SCAN gives a neutral silicon monovacancy (VSi) in 2H-SiC (36-atom host supercell, Si-rich regime) (remark: doubtful: it includes the strain energy of another functional's geometry) a formation energy E_f of 7.65 eV.
DFT (PBEsol) predicts that a neutral As vacancy in LiCoAs (P4/nmm) (24-atom cell, from the pure elements) has a formation energy E_f of 2.90 eV.
DFT-LDA gives neutral hydrogen at an interstitial site (Hᵢ) in InGaS₂ (P6̄m2) (32-atom simulation cell, with respect to the elemental phases) (remark: doubtful: it includes the strain energy of another functional's geometry) a formation energy E_f of 1.05 eV.
PBE+D3(BJ) predicts that a neutral silicon monovacancy (VSi) (site 3 of 3) in Ge₂Si₅C (Pmm2) (32-atom simulation cell, with respect to the elemental phases) (remark: doubtful: it includes the strain energy of another functional's geometry) has a formation energy E_f of 2.41 eV.
PET-OMAD-S (machine-learned potential) gives a neutral Ge-on-W antisite in NbWGeSi3 (Amm2) (36-atom cell, from the pure elements) a formation energy E_f of 3.46 eV.
DFT (PBEsol) predicts that a neutral Cs interstitial in Cs4Au6S5 (P31m) (30-atom cell, from the pure elements) has a formation energy E_f of 0.82 eV.
PBE+D3 gives a neutral C vacancy (site 4 of 6) in PbSi5C6 (P3m1) (36-atom cell, from the pure elements) (remark: doubtful: it includes the strain energy of another functional's geometry) a formation energy E_f of 4.07 eV.
rev-vdW-DF2 predicts that a neutral ruthenium-on-germanium antisite (RuGe) in Ru₄GeSi₃ (R3) (32-atom simulation cell, with respect to the elemental phases) (remark: doubtful: it includes the strain energy of another functional's geometry) has a formation energy E_f of 1.88 eV.
SevenNet-l3i5 (machine-learned potential) predicts that a neutral titanium monovacancy (VTi) in TiNbCo₄ (F4̄3m) (24-atom simulation cell, with respect to the elemental phases) has a formation energy E_f of 2.73 eV.
DFT (PBEsol) gives a neutral V-on-Ta antisite in TaVC (P3m1) (27-atom cell, from the pure elements) a formation energy E_f of 0.27 eV.
PET-OMat-S+D3(BJ) (machine-learned potential) predicts that a neutral gallium-on-aluminum antisite (GaAl) (next to 2 P and 2 Sb) in Al₂Ga₂PSb₃ (Amm2) (32-atom simulation cell, with respect to the elemental phases) has a formation energy E_f of 0.16 eV.
MACE-MPA-0 (machine-learned potential) predicts that a neutral Sc vacancy in ScAlO3 (R-3) (40-atom cell, from the pure elements) has a formation energy E_f of 11.47 eV.
DFT (PBE) predicts that a neutral indium-on-gallium antisite (InGa) (site 1 of 2) in Ga₂AlInO₆ (R3) (40-atom simulation cell, with respect to the elemental phases) (remark: doubtful: it includes the strain energy of another functional's geometry) has a formation energy E_f of 1.76 eV.
DFT-LDA predicts that a neutral germanium monovacancy (VGe) in Si₂CGe (R3m) (28-atom simulation cell, with respect to the elemental phases) (remark: doubtful: it includes the strain energy of another functional's geometry) has a formation energy E_f of -0.27 eV.
DFT (PBEsol) predicts that the neutral gallium self-interstitial (Gaᵢ) in In₂GaAlP₄ (P3m1) (32-atom simulation cell, with respect to the elemental phases) has a formation energy E_f of 2.29 eV.
PET-OMAD-S+D3(BJ) (machine-learned potential) predicts that a neutral selenium monovacancy (VSe) in Cd₂SeTe (P4̄m2) (32-atom simulation cell, with respect to the elemental phases) has a formation energy E_f of 2.65 eV.